With SevenNet-l3i5 (machine-learned potential), we obtain for a (010)-oriented surface of orthorhombic MgZn2S2Te (Imm2) (thickness t = 10.2 Å) a surface energy γ of 0.37 J/m2.
Calculations on monoclinic BaSrSiO4 (P2_1/m) with r2SCAN yield a unit-cell parameter a of 5.589 Å, a b of 5.798 Å and a c of 7.300 Å.
With HSE06, we obtain for the (10-10) surface of LiRhS2 (P-3m1) (12.4 Å film) an electron affinity χ of 4.92 eV.
With GAM, we obtain for a (101)-oriented surface of tetragonal CaZr4Zn5 (P4/mmm) (thickness t = 13.2 Å) a workfunction of 3.52 eV.
With LDA, we obtain for MnNi2Al4 (R-3m) a near-Fermi-level density of states (DOS, window half-width ≈ 0.4 eV) of 0.602 states/eV per atom, a spin polarisation near the Fermi level of -49.85 % and a largest local magnetic moment (spin contribution) of 1.555 μB.
Calculations on monoclinic Hf2Ta2GaSi (C2) with r2SCAN+SOC yield a near-Fermi-level density of states (DOS, window half-width ≈ 0.4 eV) of 0.453 states/eV per atom.
With MACE-MPA-0 (machine-learned potential), we obtain for a Fe(Au)× center in tetragonal FeRh4AuGa2 (P4/mmm) (32-atom cell, chemical potentials of the pure elements) an E_form of -0.57 eV.
With SevenNet-l3i5 (machine-learned potential), we obtain for tetragonal BaSr8Ca4 (I4/m) an elastic tensor component C44 of 9.67 GPa, a νH of 0.309, a longitudinal sound speed in the polycrystalline material of 2.910 km s⁻¹, a transverse sound velocity vt of the polycrystalline aggregate of 1.529 km s⁻¹ and a θD from the mean sound velocity of 137.2 K.
With PBEsol+DMFT, we obtain for monoclinic BaNbP2O8 (C2/m) a max. long-lived d moment (PM state) of 0.936 μB and a largest instantaneous d-shell moment m_inst of 1.487 μB.
With GFN1-xTB (tight binding), we obtain for rhombohedral SnGe3Si10 (R3m) a near-Fermi-level density of states (DOS, window half-width ≈ 0.4 eV) of 0.102 states/eV per atom.
With HSE06, we obtain for Sb substituting for Ge (site 2 of 5) in Sn5Ge5Si6 (Cm) (20% Sb) a theoretical electronic gap between occupied and empty levels of 0.000 eV.
With r2SCAN+rVV10, we obtain for HfNi15Mn16 (Fm-3m) a near-Fermi-level density of states (DOS, window half-width ≈ 0.4 eV) of 0.479 states/eV per atom, a spin polarisation near the Fermi level of -30.32 % and a largest local magnetic moment (spin contribution) of 3.818 μB.
Calculations on a (10-10)-oriented surface of rhombohedral InBiO2 (R-3m) (thickness t = 8.7 Å) with r2SCAN+D3(BJ)-ATM yield a surface energy γ of 0.98 J/m2.
Calculations on a Ru(i)× center in monoclinic Ru3Pd2Ni3Ge8 (Pm) (32-atom supercell) with HSE06 yield a near-Fermi-level density of states (DOS, window half-width ≈ 0.4 eV) of 0.220 states/eV per atom.
With HSE06, we obtain for a (10-10)-oriented surface of hexagonal TiNi2 (P6_3/mmc) (thickness t = 4.1 Å) a near-Fermi-level density of states (DOS, window half-width ≈ 0.2 eV) of 0.854 states/eV per atom.
With PET-OMAD-S (machine-learned potential), we obtain for tetragonal Zr4RuRh (P4/mmm) a K0 of 132 GPa.